First-principles data

An O atom (neighbours Zn at 1.83 Å (which has 3 O), Zn at 1.87 Å (4 O), Zn at 1.89 Å (4 O)) in amorphous gallium-zinc oxide (2:1 Ga:Zn) (defect-free, quenched sample 6) was studied in r²SCAN (remark: not checked against measurements; a learned potential made the glass), where its initial-state O 1s core-level shift (CLS) from the mean O binding energy in the defect-free film equals -0.95 eV. An O atom (bonded to 1 In and 2 Ga; 3.98 Å from the defect) at interstitial H (charge -1; as a hydroxyl; nearest metals Ga at 2.4 Å, Zn at 2.6 Å, In at 3.0 Å, Ga at 3.1 Å and Ga at 3.5 Å) in amorphous indium gallium zinc oxide with an atomic ratio of In:Ga:Zn = 1:2:1 was studied in r²SCAN (remark: not checked against measurements; a learned potential made the glass; it may ionize in a larger cell; metals trap two of the electrons, and in HSE06 such forms are almost never as stable as charge +1; without the cell's charged background, about 0.2 eV higher per unit of positive charge; with the core hole its sign may differ), where its initial-state O 1s core-level shift (CLS) from the mean O binding energy in the defect-free film equals 0.14 eV and its defect-induced initial-state shift in the O 1s binding energy of the same atom equals 0.04 eV. An O atom (bonded to 2 In and 2 Zn; 3.76 Å from the defect) at an O vacancy with one H 3.2 Å away (charge -1; as H on metal; the missing O was bonded to 1 In, 1 Ga and 2 Zn; the metals nearest to the vacant site are Ga at 1.5 Å, In at 1.9 Å, Zn at 2.2 Å, In at 3.0 Å and In at 3.6 Å) in amorphous indium gallium zinc oxide with an atomic ratio of In:Ga:Zn = 2:1:2 was studied in r²SCAN (remark: not checked against measurements; a learned potential made the glass; metals trap two of the electrons, and in HSE06 such forms are almost never as stable as charge +1; without the cell's charged background, about 0.2 eV higher per unit of positive charge; with the core hole its sign may differ), where its initial-state O 1s core-level shift (CLS) from the mean O binding energy in the defect-free film equals 0.01 eV and its defect-induced initial-state shift in the O 1s binding energy of the same atom equals -0.11 eV. An O atom (bonded to 2 In and 2 Zn; 2.88 Å from the defect) at an O vacancy (charge 0; the missing O was bonded to 3 In and 2 Zn; nearest metals Zn at 1.6 Å, In at 1.9 Å, In at 2.4 Å, Zn at 2.4 Å and In at 2.7 Å) in amorphous indium-zinc oxide (1:2 In:Zn) was studied in r²SCAN (remark: not checked against measurements; a learned potential made the glass; includes a lasting rearrangement of the glass; with the core hole its sign may differ), where its initial-state O 1s core-level shift (CLS) from the mean O binding energy in the defect-free film equals 0.01 eV and its defect-induced initial-state shift in the O 1s binding energy of the same atom equals -0.03 eV. An O atom (bonded to 1 In and 2 Ga; 3.28 Å from the defect) at an O vacancy holding one H (charge -1; as H on metal; the missing O was bonded to 2 In, 1 Ga and 1 Zn; nearest metals Zn at 2.0 Å, Ga at 2.1 Å, In at 2.3 Å, In at 2.5 Å and In at 3.2 Å) in amorphous indium gallium zinc oxide with an atomic ratio of In:Ga:Zn = 3:1:1 was studied in r²SCAN (remark: not checked against measurements; a learned potential made the glass; it may ionize in a larger cell; metals trap two of the electrons, and in HSE06 such forms are almost never as stable as charge +1; without the cell's charged background, about 0.2 eV higher per unit of positive charge; with the core hole its sign may differ), where its initial-state O 1s core-level shift (CLS) from the mean O binding energy in the defect-free film equals 0.39 eV and its defect-induced initial-state shift in the O 1s binding energy of the same atom equals 0.36 eV. Within r²SCAN, an O atom (of a hydroxyl; neighbours Ga at 2.04 Å (which has 5 O), Zn at 2.17 Å (6 O), In at 2.36 Å (5 O); H at 0.972 Å; 0.97 Å from the defect) at interstitial H (charge +1; as a hydroxyl; nearest metals Ga at 2.5 Å, In at 2.5 Å, Ga at 2.8 Å, Zn at 2.9 Å and In at 2.9 Å) in amorphous In-Ga-Zn oxide (In:Ga:Zn = 2:1:3) (remark: not checked against measurements; a learned potential made the glass; without the cell's charged background, about 0.2 eV higher per unit of positive charge; with the core hole its sign may differ) is found to have an initial-state O 1s core-level shift (CLS) from the mean O binding energy in the defect-free film of 0.95 eV and a defect-induced initial-state shift in the O 1s binding energy of the same atom of 1.25 eV. Within r²SCAN, an O atom (bonded to 1 Ga and 3 Zn; 3.77 Å from the defect) at an O vacancy holding one H (charge +1; as H on metal; the missing O was bonded to 1 Ga and 3 Zn; nearest metals Zn at 1.6 Å, Ga at 2.3 Å, Zn at 2.5 Å, Ga at 3.0 Å and Zn at 3.2 Å) in amorphous indium gallium zinc oxide with an atomic ratio of In:Ga:Zn = 1:3:6 (remark: not checked against measurements; a learned potential made the glass; without the cell's charged background, about 0.2 eV higher per unit of positive charge; with the core hole its sign may differ) is found to have an initial-state O 1s core-level shift (CLS) from the mean O binding energy in the defect-free film of 0.86 eV and a defect-induced initial-state shift in the O 1s binding energy of the same atom of 0.20 eV. Within r²SCAN, an O atom (bonded to 1 In and 2 Ga; 3.97 Å from the defect) at an O vacancy (charge +2; the missing O was bonded to 1 Ga and 2 Zn; nearest metals Zn at 2.1 Å, Ga at 2.1 Å, Zn at 2.9 Å, In at 2.9 Å and Ga at 3.1 Å) in amorphous phase of InGaZnO4 (3 K/ps quench) (remark: not checked against measurements; a learned potential made the glass; includes a lasting rearrangement of the glass; without the cell's charged background, about 0.2 eV higher per unit of positive charge; with the core hole its sign may differ) is found to have an initial-state O 1s core-level shift (CLS) from the mean O binding energy in the defect-free film of 0.41 eV and a defect-induced initial-state shift in the O 1s binding energy of the same atom of 0.39 eV.